First-principles data

With derived from HSE06, and from the study of self-trapping (r²SCAN, with the carrier's self-interaction removed), with any spin-orbit correction, we obtain for K2 O4 Ti1 in No. 15 a calculated conduction band minimum relative to the small hole polaron level, with any spin-orbit correction to E_g of 2.06 eV.

Calculations on Mg3Zn15Ge2F40 in P1 with derived from HSE06, and from the study of self-trapping (r²SCAN, with the carrier's self-interaction removed), with any spin-orbit correction yield a calculated conduction band minimum relative to the small hole polaron level, with any spin-orbit correction to E_g of 1.53 eV.

Calculations on Sm3Sc(HO2)(SeO4)4(OH)3·4H2O in No. 1 with derived from HSE06, and from the study of self-trapping (r²SCAN+rVV10, with the carrier's self-interaction removed), with any spin-orbit correction (remark: 4f levels left out) yield a calculated conduction band minimum relative to the small hole polaron level, with any spin-orbit correction to E_g of 1.54 eV.

Calculations on Be1 H4 K2 in No. 62 with derived from HSE06, and from the study of self-trapping (r²SCAN, with the carrier's self-interaction removed), with any spin-orbit correction yield a calculated conduction band minimum relative to the small hole polaron level, with any spin-orbit correction to E_g of 2.39 eV.

Calculations on Mg1 Na2 O4 Si1 in No. 7 with derived from HSE06, and from the study of self-trapping (r²SCAN, with the carrier's self-interaction removed), with any spin-orbit correction yield a calculated conduction band minimum relative to the small hole polaron level, with any spin-orbit correction to E_g of 3.45 eV.

With derived from HSE06, and from the study of self-trapping (r²SCAN, with the carrier's self-interaction removed), with any spin-orbit correction, we obtain for Ga3 Ge3 H1 Na4 O13 in No. 9 a calculated conduction band minimum relative to the small hole polaron level, with any spin-orbit correction to E_g of 1.83 eV.

Calculations on Br1 C2 K5 N4 in No. 139 with derived from HSE06, and from the study of self-trapping (r²SCAN+rVV10, with the carrier's self-interaction removed), with any spin-orbit correction yield a calculated conduction band minimum relative to the small hole polaron level, with any spin-orbit correction to E_g of 2.65 eV.

Calculations on Al2 Ba1 Se4 in No. 66 with derived from HSE06, and from the study of self-trapping (r²SCAN+rVV10, with the carrier's self-interaction removed), with any spin-orbit correction yield a calculated conduction band minimum relative to the small hole polaron level, with any spin-orbit correction to E_g of 3.42 eV.